{"formula": "Mg₃HfTi₅O₃N₆", "sg": "I4mm", "xc": "r2SCAN", "formation energy per atom [eV/atom]": -2.2}
{"formula": "CdBeTe₂", "sg": "P-42c", "xc": "r²SCAN+rVV10", "formation energy per atom [eV/atom]": -0.5}